Pt$_2$V$_3$Ti$_3$ (space group R32) by MACE-MPA-0 (machine-learned potential) → S-wave velocity of the polycrystalline material 2.734 km/s, Debye temperature from elastic constants 368.9 K
WVNb$_2$C$_3$ (space group R3m), (11-20) surface, thickness t = 4.6 Å by DFT-PBEsol → DOS near E$_F$ (about ±0.2 eV) 0.777 states/eV per atom
NbLi$_3$O$_4$ (space group I4/mmm), (100) surface, thickness t = 4.1 Å by PET-OMat-S (machine-learned potential) → surface energy 0.34 J m-2
Ga$_2$Cu$_4$AuAgTe$_8$ (space group Imm2) by MACE-MPA-0 (machine-learned potential) → B$_0$ 45 GPa
Pt7Ag5 (space group Pmm2), neutral Pt vacancy (site 2 of 5), 36-atom cell by DFT-HSE06 → DOS near E$_F$ (about ±0.4 eV) 0.478 states/eV per atom
PdNb$_4$Ta$_5$ (space group P4/mmm) by DFT-r2SCAN → E$_f$ -0.05 eV per atom
NbTa$_7$ (space group I4/mmm), (100) surface, thickness t = 9.3 Å by DFT (LDA) → theoretical band gap 0.00 eV
Ag$_2$V$_3$ (space group I4/mmm), Fe$_{\mathrm{V}}$ (8-fold site), 1 of 15 replaced by PET-OMat-S (machine-learned potential) → substitutional energy 0.08 eV
TiBr$_2$ (space group C2/m), neutral Ti$_{\mathrm{i}}$, cell size N$_{atoms}$ = 36 by DFT-r2SCAN → net spin magnetisation per cell 4 μ_B, highest spin magnetic moment among all atomic sites 1.599 μ_B
Ga$_4$PtRu$_3$ (space group R-3m), Cd$_{\mathrm{Ga}}$ (14-fold site), 1 of 16 replaced by DFT-r2SCAN → DOS near E$_F$ (about ±0.4 eV) 0.379 states/eV per atom
Sn$_3$Ge$_4$C (space group P3m1), (11-20) surface, thickness t = 4.0 Å by HISS (remark: doubtful: it includes the strain energy of another functional's geometry) → surface energy 0.66 J m-2
ZnLaGe (space group I-4m2) by MACE-MPA-0 (machine-learned potential) → stiffness matrix element C44 46.70 GPa, Poisson's ratio (Voigt–Reuss–Hill average) 0.224, longitudinal sound velocity v$_l$ (polycrystalline) 4.386 km/s, S-wave velocity of the polycrystalline material 2.615 km/s, Debye temperature from elastic constants 301.1 K
Sc$_2$PBi (space group P6$_3$/mmc), (11-20) surface, thickness t = 9.4 Å by DFT-r2SCAN → surface energy 1.18 J m-2
Hf3Ti5Zn2 (space group Amm2) by PET-MAD-S 1.6 (machine-learned potential) → volume per atom 18.2 Å³ per atom
In$_2$Y$_6$CO (space group Fm-3m), N$_{\mathrm{O}}$, 1 of 4 replaced by r2SCAN+D3(BJ)-ATM → DOS near E$_F$ (about ±0.4 eV) 0.371 states/eV per atom
BiAu$_4$Pd$_4$, (100) thin film, around 9 Å in thickness, indices relative to the ordered structure's axes by HISS → DOS near E$_F$ (about ±0.2 eV) 0.368 states/eV per atom
NaErCl4 (space group P2/c) by DFT-PBEsol → total magnetic moment per atom 0.50 μB per atom
CuAuBa$_2$ (space group Fm-3m) by DFT-r2SCAN → DOS near E$_F$ (about ±0.2 eV) 0.877 states/eV per atom, Fermi-surface average of v$_F$ 5.004 10⁵ m/s
chalcopyrite GaAgS$_2$, Pb$_{\mathrm{Ga}}$, 1 of 16 replaced by r2SCAN+rVV10 → net spin magnetisation per cell 0.988 μ_B, highest spin magnetic moment among all atomic sites 0.137 μ_B
Au$_3$K$_3$As$_2$ (space group R-3m), neutral Au$_{\mathrm{As}}$, pure-element reservoirs, 32-atom supercell by optB88-vdW (remark: doubtful: it includes the strain energy of another functional's geometry) → formation energy 1.37 eV
CdCl$_2$ (space group R-3m), isolated sheet, 1-layer-thick film by rev-vdW-DF2 → cleavage energy E$_{cl}$ 0.19 J m-2
CuLaS$_2$ (space group P3m1), (11-20) surface, thickness t = 10.1 Å by DFT-r2SCAN → avg. NN distance r$_{NN}$ 2.418 Å, z$_{max}$ − z$_{min}$ of the slab's atomic positions 8.481 Å, minimum interatomic distance 2.245 Å
Si-III, neutral H$_{\mathrm{i}}$, pure-element reservoirs, 32-atom supercell by DFT-r2SCAN (remark: doubtful: it includes the strain energy of another functional's geometry) → formation energy 0.82 eV
Ta$_5$Si$_3$ (space group Fmmm) by AM05 → DOS near E$_F$ (about ±0.4 eV) 0.361 states/eV per atom